m-HfO₂, (V(O) + Zr(Hf)) complex, O site with Hf coordination number 3 and average bond distance 2.08 Å, supercell moment 1 μB for charge +1, 0 μB for charge 0, metastable atomic arrangement for charge 0; DD-r²SCAN; configuration coordinate displacement ΔQ for the +1/0 transition: 3.09 amu^½ Å; maximum atomic displacement between charge states +1 and 0: 0.17 angstrom